Simulation summary

the gas-phase ion-pair formation e⁻ + PbF2 → PbF⁺ + F⁻ + e⁻ / ωB97M-V//ωB97X-D3(BJ) (remark: not checked against measurements) / Eth (thermochemical, 0 K): 8.61 eV